Calculations on tetragonal Ta$_{2}$MgN$_{4}$ in #122 with B3LYP yield a theoretical band gap of 2.19 eV. With hybrid DFT (HSE06), we obtain for rhombohedral Al$_{4}$ZnAs$_{4}$Se in #160 a theoretical band gap of 2.12 eV.